formula & symmetry & case & theory & remark & DOS within ~0.2 eV of EF [states/eV per atom] \\
\hline
ordered PdGe0.5Si0.5 & Pmn21, #31 & (100) face, 3.5 Å thin film & PBEsol & - & 0.513 \\
zinc blende NbN & - & (110) face, 13.5 Å thin film & PBE & doubtful & 0.220 \\